DFT results

AlN (aluminium nitride), substitutional Be on the Al site complexed with substitutional Y on the Al site (BeAl–YAl), lowest-energy configuration for each charge state; HSE (remark: not checked against measurements); variation in defect formation energy with Fermi level at the top of the valence band, charge state -1, isotropic volume change of -1.5%: 168 meV; variation in defect formation energy with Fermi level at the top of the valence band, charge state -1, isotropic volume change of +1.5%: -169 meV; ΔE_form (-2% biaxial strain, (001) plane, q = -1, E_F at VBM): 639 meV; ΔE_form (+2% biaxial strain, (001) plane, q = -1, E_F at VBM): -738 meV; strain-induced shift in formation energy for the lowest-energy defect orientation, uniaxial stress along [100], -1% strain, q = -1, E_F = E_VBM: 109 meV; strain-induced shift in formation energy for the lowest-energy defect orientation, uniaxial stress along [100], +1% strain, q = -1, E_F = E_VBM: -137 meV
GaAs (gallium monoarsenide), substitutional N on the As site complexed with substitutional Sn on the Ga site (NAs–SnGa), lowest-energy configuration for each charge state; HSE (remark: the pair may not be bound); variation in defect formation energy with Fermi level at the top of the valence band, charge state +1, isotropic volume change of -1.5%: -124 meV; variation in defect formation energy with Fermi level at the top of the valence band, charge state +1, isotropic volume change of +1.5%: 120 meV; ΔE_f at -2% biaxial strain in the (001) plane, lowest-energy defect orientation, q = +1, E_F = E_VBM: -118 meV; ΔE_f at +2% biaxial strain in the (001) plane, lowest-energy defect orientation, q = +1, E_F = E_VBM: 312 meV; strain-induced shift in formation energy for the lowest-energy defect orientation, uniaxial stress along [110], -1% strain, q = +1, E_F = E_VBM: 10 meV; strain-induced shift in formation energy for the lowest-energy defect orientation, uniaxial stress along [110], +1% strain, q = +1, E_F = E_VBM: 76 meV
MgO (magnesium monoxide), substitutional Sc on the Mg site complexed with an O monovacancy (ScMg–VO), lowest-energy configuration for each charge state; HSE (remark: the pair may not be bound; the supercell may bias an open shell's anisotropy; not checked against measurements); variation in defect formation energy with Fermi level at the top of the valence band, charge state +2, isotropic volume change of -1.5%: 130 meV; variation in defect formation energy with Fermi level at the top of the valence band, charge state +2, isotropic volume change of +1.5%: -128 meV; ΔE_f at -2% biaxial strain in the (001) plane, lowest-energy defect orientation, q = +2, E_F = E_VBM: 326 meV; ΔE_f at +2% biaxial strain in the (001) plane, lowest-energy defect orientation, q = +2, E_F = E_VBM: -191 meV; strain-induced shift in formation energy for the lowest-energy defect orientation, uniaxial stress along [110], -1% strain, q = +2, E_F = E_VBM: 118 meV; strain-induced shift in formation energy for the lowest-energy defect orientation, uniaxial stress along [110], +1% strain, q = +2, E_F = E_VBM: 31 meV
β-gallium sesquioxide, substitutional Ca on the Ga site complexed with a Ga self-interstitial (Ca_Ga–Ga_i), lowest-energy configuration for each charge state; HSE (remark: not checked against measurements); variation in defect formation energy with Fermi level at the top of the valence band, charge state +2, isotropic volume change of -1.5%: 322 meV; variation in defect formation energy with Fermi level at the top of the valence band, charge state +2, isotropic volume change of +1.5%: -326 meV; ΔE_form (-2% biaxial strain, (001) plane, q = +2, E_F at VBM): 254 meV; ΔE_form (+2% biaxial strain, (001) plane, q = +2, E_F at VBM): -230 meV; change in defect formation energy at -1% strain under uniaxial stress along [100], charge state +2, Fermi level at the VBM: 58 meV; change in defect formation energy at +1% strain under uniaxial stress along [100], charge state +2, Fermi level at the VBM: -64 meV
zinc-blende ZnS, substitutional Ag on the Zn site complexed with substitutional Cl on the S site (AgZn–ClS), lowest-energy configuration for each charge state; HSE (remark: not checked against measurements); variation in defect formation energy with Fermi level at the top of the valence band, charge state +1, isotropic volume change of -1.5%: 100 meV; variation in defect formation energy with Fermi level at the top of the valence band, charge state +1, isotropic volume change of +1.5%: -99 meV; ΔE_f at -2% biaxial strain in the (001) plane, lowest-energy defect orientation, q = +1, E_F = E_VBM: 107 meV; ΔE_f at +2% biaxial strain in the (001) plane, lowest-energy defect orientation, q = +1, E_F = E_VBM: -90 meV; strain-induced shift in formation energy for the lowest-energy defect orientation, uniaxial stress along [110], -1% strain, q = +1, E_F = E_VBM: 40 meV; strain-induced shift in formation energy for the lowest-energy defect orientation, uniaxial stress along [110], +1% strain, q = +1, E_F = E_VBM: -36 meV
ZnO (zinc monoxide), substitutional Au on the Zn site (AuZn), lowest-energy configuration for each charge state; HSE (remark: not checked against measurements); change in defect formation energy at -1.5% volumetric strain under hydrostatic deformation, charge state 0: 98 meV; change in defect formation energy at +1.5% volumetric strain under hydrostatic deformation, charge state 0: -98 meV; formation energy at +2% (001) biaxial strain relative to the unstrained crystal, q = 0: -260 meV; strain-induced shift in formation energy for the lowest-energy defect orientation, uniaxial stress along [100], -1% strain, q = 0: 17 meV; strain-induced shift in formation energy for the lowest-energy defect orientation, uniaxial stress along [100], +1% strain, q = 0: -69 meV
α-quartz SiO2 [P3221], Mg on Si's site next to S on O's site, in its lowest form at each charge; HSE (remark: the supercell may bias an open shell's anisotropy; not checked against measurements); variation in defect formation energy with Fermi level at the top of the valence band, charge state -1, isotropic volume change of -1.5%: 82 meV; variation in defect formation energy with Fermi level at the top of the valence band, charge state -1, isotropic volume change of +1.5%: -81 meV; ΔE_form (-2% biaxial strain, (001) plane, q = -1, E_F at VBM): 260 meV; ΔE_form (+2% biaxial strain, (001) plane, q = -1, E_F at VBM): -248 meV; strain-induced shift in formation energy for the lowest-energy defect orientation, uniaxial stress along [100], -1% strain, q = -1, E_F = E_VBM: -2 meV; strain-induced shift in formation energy for the lowest-energy defect orientation, uniaxial stress along [100], +1% strain, q = -1, E_F = E_VBM: -111 meV
InP (indium monophosphide), substitutional Ir on the In site (IrIn), lowest-energy configuration for each charge state; HSE (remark: the spin is unsure); change in defect formation energy at -1.5% volumetric strain under hydrostatic deformation, charge state 0: -108 meV; change in defect formation energy at +1.5% volumetric strain under hydrostatic deformation, charge state 0: 104 meV; E_f(ε) − E_f(0) for charge state q = 0, biaxial strain ε = -2% in the (001) plane, most favorable orientation: -209 meV; E_f(ε) − E_f(0) for charge state q = 0, biaxial strain ε = +2% in the (001) plane, most favorable orientation: -2 meV; strain-induced shift in formation energy for the lowest-energy defect orientation, uniaxial stress along [110], -1% strain, q = 0: -61 meV; strain-induced shift in formation energy for the lowest-energy defect orientation, uniaxial stress along [110], +1% strain, q = 0: -1 meV